Computed values

## model 3 of the SiO2/Si(001) interface, Si dangling bond (backed by three Si, a centre of the Pb family) with added H near the interface, 0.9 Å from interface 1 on the Si side
r2SCAN results
remark: one site in one model; shallow levels aren't counted; a lower structure may be missing
charge state stable for all Fermi levels in the Si band gap: 0.00 e